Simulation summary

## Sr$_2$Ag$_3$GaAl$_4$ intermetallic [#115]
GGA-PBEsol results
energy of formation: -0.3 eV per atom

## NiAgS4 [P2/c]
BEEF-vdW results
density of states within about 0.4 eV of the Fermi level: 0.591 states/eV per atom

## Sc$_2$Ag$_3$Ga$_2$ intermetallic [#65], (100) surface, 10.3 Å film
r²SCAN results
density of states within about 0.2 eV of the Fermi level: 0.566 states/eV per atom

## Hf$_3$Ti$_2$Ge$_3$ (hafnium titanium germanide) [#193]
r2SCAN+SOC results
density of states within about 0.4 eV of the Fermi level: 0.524 states/eV per atom

## CsHgBiF6 [P312], neutral F interstitial, 27-atom cell, from the pure elements
r²SCAN results
defect formation energy: -1.1 eV

## Mg4Pb4Te3SSe4 [P1, no. 1]
DFT-LDA results
remark: doubtful: it includes the strain energy of another functional's geometry
energy of formation: -0.8 eV per atom

## Ca$_2$NiZn$_7$ intermetallic [#21], point defect Au$_\text{Zn}$ (site 2 of 5), 1 in 21
DFT-LDA results
remark: doubtful
density of states within about 0.4 eV of the Fermi level: 0.471 states/eV per atom

## Rh4Ni5, (100) film, about 8 Å thick ({110} on the underlying cubic axes), with Fe for the outermost Ni
HSE results
calculated band gap: 0.0 eV

## MnAl12 [Im-3], Sb substituting for Mn, 1 in 4
GGA-PBEsol results
substitution energy: 4.1 eV

## Th2S2SeH2, sheet
r2SCAN+D4 results
electron affinity: 4.4 eV

## La$_2$IrPt$_3$Ga$_4$ intermetallic [#21], point defect Pb$_\text{Ga}$ (site 2 of 3), 1 in 12
GGA-PBEsol results
substitution energy: 1.2 eV

## InAl$_2$As$_3$ (indium aluminum arsenide) [#36], (110) surface, 12.3 Å film
HSE results
calculated smallest direct gap: 2.306 eV

## ordered Al$_2$Sn$_{0.5}$Si$_{0.5}$Te [#82]
GGA-PBEsol results
remark: doubtful
mean electron mass: 0.34 electron masses

## GaAlS$_3$ (gallium aluminum sulfide) [#62], (010) surface, 7.1 Å film
HSE results
calculated band gap: 3.8 eV

## AgCo2NiF8 [Cmmm], (010) surface, 10.2 Å film
r2SCAN+rVV10 results
remark: not the ground state
surface energy: 0.5 J/m²

## TaMoS3Se [P3m1], neutral Mo vacancy (next to 3 S and 3 Se), 36-atom cell, from the pure elements
rVV10 results
defect formation energy: 5.0 eV

## Cd3HgS2Te2 [P3m1], (11-20) surface, 8.7 Å film
BEEF-vdW results
calculated band gap: 1.3 eV

## Ag$_4$TiSiTe$_6$ [#8]
HSE results
energy of formation: -0.3 eV per atom

## Ti2GaN [P63/mmc], Nb substituting for Ti, 1 in 16
r2SCAN+SOC results
substitution energy: 1.0 eV

## La$_3$CuSiS$_7$ [#173], point defect Te$_\text{S}$ (site 2 of 3), 1 in 14
r²SCAN results
calculated widest gap near the Fermi level: 1.923 eV
calculated gap between filled and empty levels: 1.923 eV

## ScAuSnS2Se [Cmcm], (010) surface, 7.0 Å film
r2SCAN+SOC results
ionization potential: 5.5 eV

## Sc$_4$Ga$_2$AlBN$_8$ [#1]
GGA-PBEsol results
energy of formation: -1.2 eV per atom

## Zr3Ti2Ir3 [P63/mcm]
DFT-LDA results
density of states within about 0.4 eV of the Fermi level: 1.000 states/eV per atom

## Na5SbO5 [C2/m]
N12 results
energy of formation: -1.5 eV per atom

## Mg2RhAu [P4/mmm], (110) surface, 6.9 Å film
MACE-MPA-0 (machine-learned potential) results
surface energy: 1.1 J/m²

## Li$_2$TiF$_6$ (lithium titanium fluoride) [#136], point defect O$_\text{F}$ (site 1 of 2), 8.33% O
GW (G0W0 from r2SCAN) results
calculated widest gap near the Fermi level: 4.675 eV
calculated gap between filled and empty levels: 4.675 eV

## TiGeO4 [I41md], neutral Ti vacancy, 48-atom cell, from the pure elements
r2SCAN+D3(BJ) results
defect formation energy: 16.6 eV

## Pd$_7$Cu$_5$ intermetallic [#12], (100) surface, 7.2 Å film
r2SCAN+SOC results
remark: doubtful: it includes the strain energy of another functional's geometry
surface energy: 1.7 J/m²

## CoFe [P-6m2], Ni substituting for Fe, 1 in 18
r2SCAN+rVV10 results
substitution energy: -0.6 eV

## Pu$_2$Pt intermetallic [#62], (010) surface, 8.2 Å film
optPBE-vdW results
net moment: 3.8 μB per atom

## Tl$_2$MnCl$_2$Br$_4$ (101) surface [#139], 17.1 Å film
r2SCAN+rVV10 results
ionization potential: 6.8 eV

## HfTiAs [I4/mmm]
HSE results
density of states within about 0.4 eV of the Fermi level: 0.406 states/eV per atom